tin monoxide, two-dimensional structure, uniaxially strained by +4% along a shortest lattice vector by PBE+D3(BJ) → calculated bandgap 2.94 eV
Sn3Si7 (I-4m2), +0.75% uniaxial strain along [001] by GGA-PBEsol → DOS near EF (about ±0.2 eV) 0.154 states/eV per atom, strain-induced change in total energy 0.355 meV/atom, applied uniaxial stress (σ > 0 for tension) 0.627 GPa
MoReSe4, sheet, -0.75% biaxial strain in its plane by GGA-PBEsol → average nearest-neighbor distance 2.503 Å, geometric thickness (center to center of the outermost atoms) 3.609 Å, shortest Se nearest-neighbour distance 2.486 Å, longest Se–neighbour distance in the first coordination sphere 2.572 Å
rhombohedral GaAlP2 (No. 160) by GGA-PBEsol → lattice constant a 3.858 Å, lattice parameter c 18.90 Å, ρ_calc 3.245 g/cm3, average nearest-neighbor distance 2.361 Å
cubic Rb4MoS4 (No. 215) by GGA-PBEsol → lattice constant a 6.598 Å, ρ_calc 3.272 g/cm3, average nearest-neighbor distance 2.750 Å
Ru6PdNiSi4 (Pm), -2.25% biaxial strain in the (001) plane, other dimensions held by MACE-MPA-0 (machine-learned potential) → strain-induced change in total energy 25.47 meV/atom, average in-plane normal stress (+ tensile, − compressive) -15.26 GPa
hexagonal MgCr6Al2GaAs3 (No. 187), -0.5% biaxial strain parallel to (0001) by GGA-PBE → volume per atom 14.0 A^3/atom
orthorhombic ZrTiS4 (No. 59) by HSEsol → calculated bandgap 1.38 eV